First-principles data

* NiPt, (100)-oriented film, slab thickness ca. 9 Å, Miller indices {111} in the underlying cubic lattice, Pd substitution at the outermost Pt positions: DFT-r2SCAN magnetization M 0.62 μB per atom
* Cs5Ca2As3 (I4/mmm): DFT-PBE formation energy from the elements -0.53 eV per atom
* ordered Ge0.5Sn1.5SiN4 (No. 6): HSE06@PBE computed E_gap 2.66 eV
* (110)-oriented RuGe surface (No. 221), 12.7-Å-thick slab: DFT-PBEsol electron work function 4.87 eV